## Al3Ga2P5 (R3m), under 4 GPa
MACE-MPA-0 (machine-learned potential) results
atomic volume: 20 Å3/atom

## ZnSrBa (P4/mmm)
r²SCAN+SOC results
atomic volume: 41 Å3/atom

## Sr4MnPdO6 (C2/m)
GAM results
remark: doubtful
atomic volume: 16 Å3/atom

## Ta3NbSi2 (Fmm2)
DFT (PBEsol) results
atomic volume: 16 Å3/atom

## Al3RhCo2 (P4/mmm)
DFT (PBEsol) results
atomic volume: 12 Å3/atom

## PtPd3 (Cmmm)
optPBE-vdW results
atomic volume: 16 Å3/atom

## Mg4S2SeTe (C2/m)
HSE06 hybrid DFT results
atomic volume: 20 Å3/atom

## Cu2ZrCa (P4/mmm)
MS0 results
atomic volume: 20 Å3/atom